Computed values

monoclinic As2Cl2GeSi (space group No. 5) (+2.25% (001) biaxial strain) was studied in HSE06@PBE, where its calculated min. direct gap equals 1.792 eV.
A sheet of WS2 (+6% uniaxial strain along a shortest lattice vector, other dimensions held) was studied in PBE, where its work function equals 5.8 eV.
Within LDA, hexagonal ReS2Se2W (space group No. 187) (under 2 GPa pressure) is found to have a maximum spin magnetic moment on a single atom of 0.000 μB and a degree of spin polarisation around EF of -5.58 %.
Within PBE, ZrTi3N4 (space group C2/m) (+2% biaxial strain in the (010) plane) is found to have a longest Ti–X distance (X = first-shell neighbor) of 2.314 angstrom and a strain along the (010) plane normal of -1.239 %.
Within PBE, tetragonal O5TaV (space group No. 107) is found to have a calculated min. direct gap of 0.186 eV.
Within EAM (force field), TiTa3Co8 (space group P3m1) is found to have a minimum optical phonon frequency ω_min at the Γ point (imaginary modes negative) of 55.46 cm⁻¹.
rhombohedral C4NbTi3 (space group No. 166) (+2% (0001) biaxial strain) was studied in LDA, where its unit cell dimension a equals 3.114 angstrom, its c-axis length equals 29.42 angstrom, its calculated density equals 5.740 g/cm3, its ⟨dNN⟩ equals 2.169 angstrom, its minimum distance from Ti to its nearest neighbors equals 2.155 angstrom and its longest Ti–X distance (X = first-shell neighbor) equals 2.180 angstrom.
Within HSE06@PBE, rhombohedral GaInO3 (space group No. 148) (+3.6% (0001) biaxial strain) is found to have a calculated min. direct gap of 2.512 eV. When unstrained GaInO3 (β-Ga2O3 type, C2/m) is measured, the band gap is 3.3 eV (approximate).
Within WC, a 2D slab of GaInS2 (cell parameters taken from InGaSe2) is found to have an electron effective mass of 0.20 mₑ.
A 2D slab of Hf2S4Se2Zr (uniaxial strain εxx = +0.8%, x ∥ shortest lattice vector) was studied in PBE, where its ionization potential equals 6.0 eV.
Within LDA, cubic SbZn3 (space group No. 221) (cell parameters taken from TiZn3) is found to have a compression modulus of 239 GPa.
monoclinic As5In6P (space group No. 6) was studied in r2SCAN (remark: doubtful: the gap is so narrow that the bands may be inverted), where its reciprocal of the direction-averaged inverse hole effective mass equals 0.045 mₑ.